Calculated properties

crystal	space group	case	method	specific surface energy [J/m²]
(101̄1)-oriented Ir₂Rh surface	P3̄m1, #164	slab thickness = 11.0 Å	r2SCAN meta-GGA	3.0
ScPb2BiO6	P21/c	(010) surface, 5.8 Å film	MACE-MPA-0 (machine-learned potential)	0.6